- Ga3InNAs3 [Cm]: PBEsol longitudinal wave velocity of the polycrystalline aggregate 4.654 km s⁻¹, transverse sound velocity vt of the polycrystalline aggregate 2.526 km s⁻¹, elastic-constant Debye temperature TD 305.7 K
- V4NbGe [Cmmm]: HSE06 longitudinal wave velocity of the polycrystalline aggregate 6.158 km s⁻¹, transverse sound velocity vt of the polycrystalline aggregate 2.791 km s⁻¹, elastic-constant Debye temperature TD 388.0 K
- NbTaZn4N6 [Cm]: PBEsol longitudinal wave velocity of the polycrystalline aggregate 5.755 km s⁻¹, transverse sound velocity vt of the polycrystalline aggregate 2.811 km s⁻¹, elastic-constant Debye temperature TD 406.0 K
- AgNi2Sb [Fm-3m]: MACE-MPA-0 (machine-learned potential) longitudinal wave velocity of the polycrystalline aggregate 3.772 km s⁻¹, transverse sound velocity vt of the polycrystalline aggregate 1.145 km s⁻¹, elastic-constant Debye temperature TD 157.3 K
- Ga2Fe [Pmmm]: r²SCAN longitudinal wave velocity of the polycrystalline aggregate 5.254 km s⁻¹, transverse sound velocity vt of the polycrystalline aggregate 3.008 km s⁻¹, elastic-constant Debye temperature TD 399.1 K
- RuAl3 [Pm-3n]: PET-OMAD-S (machine-learned potential) longitudinal wave velocity of the polycrystalline aggregate 6.573 km s⁻¹, transverse sound velocity vt of the polycrystalline aggregate 3.458 km s⁻¹, elastic-constant Debye temperature TD 474.4 K
- TiFeIrIn [F-43m]: PET-OMat-S (machine-learned potential) longitudinal wave velocity of the polycrystalline aggregate 4.828 km s⁻¹, transverse sound velocity vt of the polycrystalline aggregate 2.556 km s⁻¹, elastic-constant Debye temperature TD 343.8 K
- IrTiP [F-43m]: PET-OMAD-S (machine-learned potential) longitudinal wave velocity of the polycrystalline aggregate 5.243 km s⁻¹, transverse sound velocity vt of the polycrystalline aggregate 2.453 km s⁻¹, elastic-constant Debye temperature TD 327.6 K
- CsCl-type GaIr: r²SCAN longitudinal wave velocity of the polycrystalline aggregate 4.515 km s⁻¹, transverse sound velocity vt of the polycrystalline aggregate 1.871 km s⁻¹, elastic-constant Debye temperature TD 262.1 K
- PtV6Si [Pm-3]: PET-OMAD-S (machine-learned potential) longitudinal wave velocity of the polycrystalline aggregate 6.261 km s⁻¹, transverse sound velocity vt of the polycrystalline aggregate 3.367 km s⁻¹, elastic-constant Debye temperature TD 476.4 K
- GaVO4 [F-43m]: PET-OMat-S+D3(BJ) (machine-learned potential) longitudinal wave velocity of the polycrystalline aggregate 7.158 km s⁻¹, transverse sound velocity vt of the polycrystalline aggregate 2.870 km s⁻¹, elastic-constant Debye temperature TD 340.1 K
- CdZn2Mg2O5 [Cm]: PBEsol longitudinal wave velocity of the polycrystalline aggregate 5.922 km s⁻¹, transverse sound velocity vt of the polycrystalline aggregate 2.706 km s⁻¹, elastic-constant Debye temperature TD 390.6 K